Computed values

According to DFT (PBEsol), TiGeO4 in I-4m2, tetragonal has a shear modulus (Hill average) of 69.85 GPa, a Young's modulus (Hill average) of 187.0 GPa, an elastic constant C11 of 349.5 GPa, an elastic constant C12 of 110.5 GPa and an elastic constant C13 of 145.0 GPa.
At the MACE-MPA-0 (machine-learned potential) level, MgScZr in I4mm, tetragonal shows a shear modulus (Hill average) of 34.72 GPa, a Young's modulus (Hill average) of 87.24 GPa, an elastic constant C11 of 125.7 GPa, an elastic constant C12 of 13.05 GPa, an elastic constant C13 of 49.09 GPa and an elastic constant C33 of 68.56 GPa.
At the DFT (r2SCAN) level, HfSi3C4 in Amm2, orthorhombic shows a shear modulus (Hill average) of 101.4 GPa, a Young's modulus (Hill average) of 259.3 GPa, a Poisson's ratio (Hill average) of 0.278, a longitudinal speed of sound in a polycrystal of 7.743 km/s and a transverse speed of sound in a polycrystal of 4.293 km/s.
According to SevenNet-l3i5 (machine-learned potential), Cs4KCuO2Se in P4/mmm has a shear modulus (Hill average) of 7.56 GPa, a Young's modulus (Hill average) of 20.13 GPa, an elastic constant C11 of 33.18 GPa, an elastic constant C12 of 10.53 GPa, an elastic constant C13 of 12.04 GPa and an elastic constant C33 of 44.47 GPa.
According to MACE-MPA-0 (machine-learned potential), Co3Pd5 in P2/m, monoclinic (remark: not the ground state) has a shear modulus (Hill average) of 75.86 GPa, a Young's modulus (Hill average) of 197.6 GPa, a highest zone-centre vibration of the computed cell of 212.4 cm⁻¹, a Poisson's ratio (Hill average) of 0.303, a longitudinal speed of sound in a polycrystal of 5.048 km/s and a transverse speed of sound in a polycrystal of 2.686 km/s.
At the EAM (force field) level, TiAg2Al in P4/mmm, tetragonal (remark: doubtful: it relaxed to a cell whose proportions differ from the given one's by over 8%) shows a shear modulus (Hill average) of 27.26 GPa, a Young's modulus (Hill average) of 75.11 GPa, an elastic constant C11 of 167.7 GPa, an elastic constant C12 of 66.27 GPa, an elastic constant C13 of 88.70 GPa and an elastic constant C33 of 110.2 GPa.
According to PET-OMat-S (machine-learned potential), NbPt2Ni in I4/mmm, tetragonal (constrained to the HfPt2Ni lattice) has a shear modulus (Hill average) of 81.97 GPa, a Young's modulus (Hill average) of 215.8 GPa, an elastic constant C11 of 256.5 GPa, an elastic constant C12 of 154.4 GPa, an elastic constant C13 of 162.3 GPa and an elastic constant C33 of 294.0 GPa.
According to PET-OMat-S (machine-learned potential), Al3NP2 in P3m1, trigonal has a shear modulus (Hill average) of 45.05 GPa, a Young's modulus (Hill average) of 116.8 GPa, an elastic constant C11 of 147.0 GPa, an elastic constant C12 of 59.92 GPa, an elastic constant C13 of 60.32 GPa and an elastic constant C33 of 212.8 GPa.
At the PET-OMat-S (machine-learned potential) level, Mg4Ta4FeRu3Ni4 in P-43m shows a shear modulus (Hill average) of 56.48 GPa, a Young's modulus (Hill average) of 152.3 GPa, an elastic constant C11 of 206.0 GPa, an elastic constant C12 of 148.8 GPa, an elastic constant C44 of 88.82 GPa and a Poisson's ratio (Hill average) of 0.349.
According to MACE-MPA-0 (machine-learned potential), Mn6FeGaN2 in Fm-3m, cubic has a shear modulus (Hill average) of 76.95 GPa, a Young's modulus (Hill average) of 192.0 GPa, an elastic constant C11 of 234.2 GPa, an elastic constant C12 of 72.98 GPa, an elastic constant C44 of 74.60 GPa and a Poisson's ratio (Hill average) of 0.247.
At the MACE-MPA-0 (machine-learned potential) level, V8CrW in C2/m, monoclinic shows a shear modulus (Hill average) of 51.40 GPa, a Young's modulus (Hill average) of 142.9 GPa, a Poisson's ratio (Hill average) of 0.390, a longitudinal speed of sound in a polycrystal of 5.984 km/s, a transverse speed of sound in a polycrystal of 2.543 km/s and an elastic Debye temperature of 360.0 K.
According to PET-OMAD-S (machine-learned potential), NbTa4PtAl2 in Pm has a shear modulus (Hill average) of 80.70 GPa, a Young's modulus (Hill average) of 210.5 GPa, a Poisson's ratio (Hill average) of 0.304, a longitudinal speed of sound in a polycrystal of 4.638 km/s, a transverse speed of sound in a polycrystal of 2.462 km/s and an elastic Debye temperature of 321.0 K.